Computed values

Crystal	Space group	Case	Theory	Remark	c-axis phonon thermal conductivity κph at T = 300 K (Boltzmann transport equation, MLFF) [W m⁻¹ K⁻¹]
Dy2MnTcO6	P21/c	temperature: 300	Boltzmann equation in PET-OMat, on a structure that the potential relaxed and DFT didn't	without scattering by spins	2.10